First-principles data

* IrPtSi (#216): DFT-PBEsol E_form -0.03 eV atom⁻¹
* CdCaB4H16 (#35): PET-OMat-S (machine-learned potential) E_form -0.19 eV atom⁻¹
* IrCo3Si4 (#146): DFT-PBEsol E_form -0.67 eV atom⁻¹
* KScTi2O6 (Amm2): TPSS (remark: doubtful: it includes the strain energy of another functional's geometry) E_form -2.91 eV atom⁻¹